Simulation summary

At the DSH+SOC level, tetragonal ScSi₂NbO₈ (I4̄) shows a calculated smallest direct gap of 5.495 eV.
At the hybrid DFT (HSE06) level, Li2CdGeSe2Te2 (Fmm2) (+1% biaxial strain in the (010) plane) shows a calculated smallest direct gap of 1.403 eV, an energy relative to the unstrained cell of 1.036 meV/atom and a mean in-plane stress, positive in tension of 0.594 GPa.
At the DFT (r2SCAN) level, cubic MgCd₃O₄ (P4̄3m) shows a calculated smallest direct gap of 0.875 eV.
According to HSEsol, tetragonal CsRbLi₂Te₂ (P4mm) (using the CsKLi₂Te₂ cell parameters) has a calculated smallest direct gap of 3.133 eV.
At the DFT (r2SCAN) level, orthorhombic BaAu₂P₄ (Fddd) (ε_biax = -1% in the (010) plane) shows a calculated smallest direct gap of 0.863 eV.
At the hybrid DFT (HSE06) level, beta-PbO2 (P42/mnm) (+1.5% uniaxial strain along [100]) shows a calculated smallest direct gap of 0.533 eV, an energy relative to the unstrained cell of 0.659 meV/atom and a uniaxial stress, positive in tension of 1.072 GPa.
At the PBE0+SOC level, BaO3 (Aea2) (at 2.5 GPa) shows a calculated smallest direct gap of 5.496 eV.
Experimentally, unstrained GaAs0.5Sb0.5 (alloy, F-43m) has a band gap of 0.81 eV. At the HISS level, trigonal Ga₂AsSb (P3m1) (uniaxial strain ε = +1.2% along [112̄0]) shows a calculated smallest direct gap of 0.459 eV, an energy relative to the unstrained cell of 1.491 meV/atom and a uniaxial stress, positive in tension of 1.453 GPa.
At the HSE12s level, trigonal HfSSe (P3m1) shows a calculated smallest direct gap of 2.459 eV.
According to GW (G0W0 from HSE06), tetragonal KN₃ (uniaxial ε_[100] = -3%, ε⊥ = 0) has a calculated smallest direct gap of 7.760 eV.
According to hybrid DFT (HSE06), tetragonal Tl₂PtBr₅Cl (I4mm) has a calculated smallest direct gap of 2.175 eV.
According to revPBE0, trigonal SnGeTiO₆ (P312) has a calculated smallest direct gap of 4.951 eV, a shear modulus (Hill average) of 114.6 GPa, a Young's modulus (Hill average) of 293.6 GPa, an elastic constant C11 of 400.7 GPa, an elastic constant C12 of 164.8 GPa and an elastic constant C13 of 147.6 GPa.